compound	space group	method	mean atoms-in-molecules (AIM) basin volume for Cu [Å³]	mean atoms-in-molecules (AIM) basin volume for Ag [Å³]	mean atoms-in-molecules (AIM) basin volume for Au [Å³]
Au3Ag3Cu2	Immm, #71	DFT (r2SCAN)	11.6	15.7	19.0